Calculated properties

Crystal & Case & Functional & Remark & s-orbital spin population in the atom's PAW sphere [electrons] & Spin-up minus spin-down p occupancy of the atom's PAW sphere [electrons] & Local d spin magnetization in the PAW sphere [electrons] \\
\hline
amorphous Ga2O3 & Ga atom (neighbours O at 1.88, 1.91 and 1.97 Å; nearest metal Ga at 2.81 Å; 1.73 Å from the defect) with the most spin in its sphere at an O vacancy (charge +1; the missing O was bonded to 3 Ga; nearest metals Ga at 1.7 Å, Ga at 2.3 Å, Ga at 3.1 Å, Ga at 3.3 Å and Ga at 3.6 Å) & r²SCAN & a learned potential made the glass; this form is never the stable one in HSE06 & 0.210 & 0.143 & -0.004 \\
amorphous phase of In-Ga-Zn-O with 1:2:1 cation stoichiometry & Ga atom (neighbours O at 1.82, 1.83 and 1.84 Å; nearest metal Zn at 2.79 Å; 1.87 Å from the defect) with the most spin in its sphere at an O vacancy (charge +1; the missing O was bonded to 1 In, 2 Ga and 1 Zn; nearest metals Ga at 1.9 Å, Zn at 2.0 Å, In at 2.3 Å, Ga at 2.5 Å and Ga at 3.1 Å) & HSE06 on r2SCAN geometries & a learned potential made the glass; this form is never the stable one in HSE06 & 0.041 & 0.062 & 0.017 \\